Q: What does DFT (r2SCAN) give for orthorhombic Ag2 Ge1 S4 Sn1 [Pmn2_1, no. 31]?
A: The rms vibrational amplitude of silver along a single axis at T = 0 K is 0.056 Å, the rms vibrational amplitude of tin along a single axis at T = 0 K is 0.047 Å, the rms vibrational amplitude of germanium along a single axis at T = 0 K is 0.043 Å and the rms vibrational amplitude of sulfur along a single axis at T = 0 K is 0.056 Å.

Q: What does r²SCAN + SOC give for rhombohedral Se2 Sm1 Tl1 [R-3m, no. 166]?
A: The ratio of electrical conductivity to relaxation time at 900 K without doping is 0.0022 ×10¹⁸ per Ω m s.

Task: estimate the DFT (r2SCAN) result for Mg3Ir [P63cm].
Answer: Tc (μ* = 0.10) 0.00 K and Tc (μ* = 0.16) 0.00 K

Task: estimate the r²SCAN+rVV10 and r²SCAN result for cubic Cl3 Cs1 Yb1 [Pm-3m, no. 221].
Answer: αe 3.53, conduction-band polaron binding energy 65 meV, polaron-renormalized electron effective mass 0.81 m0, Fröhlich α (holes) 15.8 and ⟨ħω_LO⟩ 18 meV

Task: estimate the DFT (r2SCAN) result for argyrodite Li6O(PO4)Br.
Answer: E above hull 0.0 meV per atom, cohesive energy per atom 4.50 eV atom⁻¹ and ρ 2.73 g/cm^3

Task: estimate the r²SCAN + SOC result for p-type conduction in chalcopyrite cadmium germanium diphosphide.
Answer: maximum S²σ/τ at 300 K for abs(S) ≥ 100 μV/K 8.9 ×10¹⁰ W/(m K² s)

Task: estimate the DFT (r2SCAN) result for scheelite-type zirconium orthogermanate.
Answer: square root of the 1D mean-square displacement of O at 0 K 5.2 pm, square root of the 1D mean-square displacement of O at 300 K 7.0 pm, square root of the 1D mean-square displacement of Ge at 0 K 3.3 pm, square root of the 1D mean-square displacement of Ge at 300 K 5.6 pm, square root of the 1D mean-square displacement of Zr at 0 K 3.1 pm and square root of the 1D mean-square displacement of Zr at 300 K 5.4 pm

Task: estimate the DFT (r2SCAN) result for orthorhombic ordered Cd0.5Zn0.5S [Pmn2_1, no. 31].
Answer: refractive index for light polarized along the a axis 2.316, refractive index for light polarized along the b axis 2.347 and refractive index for light polarized along the c axis 2.333